Computed values

According to DFT-PBE, a two-dimensional crystal of CuBi2S4 (in the MnBi2S4 lattice) has a calculated bandgap energy of 0.00 eV.
According to GFN1-xTB (tight binding), GeSi3 in P3m1 (-1.6% axial strain in the [0001] direction) has a calculated bandgap energy of 0.34 eV.
At the vdW-DF-cx level, Au3La in Fm-3m (on the lattice of Mg3La) shows a calculated bandgap energy of 0.00 eV.
According to HSE06@PBE, SnMoS4 in P-6m2 (+3% axial strain in the [0001] direction) has a calculated bandgap energy of 0.42 eV.